Calculated properties

r2SCAN run on Pb5Pt6Sn in R32 finished: mean atomic volume = 22 Å3/atom
HSE06 run on Al3B2As5 in R3m, -2.4% biaxial strain in the (10-10) plane finished: calculated direct band gap = 1.036 eV, strain energy = 15.01 meV atom⁻¹, average in-plane stress (σxx + σyy)/2 (tensile > 0) = -5.388 GPa